First-principles data

Task: estimate the rev-vdW-DF2 result for MoCl₄* on B-precovered Mo(110), 23.2 B nm⁻² (surface cell area 1.12 nm²) (remark: an adsorbed state may be short-lived).
Answer: shortest Mo-B distance (adsorbate Mo, surface B) 2.32 angstrom, shortest molybdenum-molybdenum bond from adsorbate to surface 3.13 angstrom, shortest Cl-B distance (adsorbate Cl, surface B) 1.87 angstrom and maximum Mo-Cl bond length within the adsorbate 2.58 angstrom